DFT results

Crystal, Symmetry, Case, Theory, Result
trigonal Ni₂In₃, P-3m1, "Fe-for-In substitution (11-fold site), 1/18 substitution", r2SCAN meta-GGA, density of states within about 0.4 eV of the Fermi level 0.378 states/eV per atom; spin polarisation near the Fermi level -8.71 %; largest spin moment on one atom 3.344 μB
cubic Co₇Pt, Fm-3m, -, DFT (PBEsol), formation energy 0.01 eV/atom